Crystal	Symmetry	Theory	Energy of mixing from Sr2Ca2Bi2S and Ba2Ca2Bi2S in the I4/mmm structure [meV/atom]
Ba3SrCa4Bi4S2	Amm2	DFT-PBEsol	1.815